Calculated properties

According to DFT (PBEsol), a neutral vacancy on the In sublattice (next to 6 In and 6 Zr) in ZrTiInC (space group P-6m2) (32-atom cell) has a N(E) within ~0.4 eV of EF of 0.452 states/eV per atom.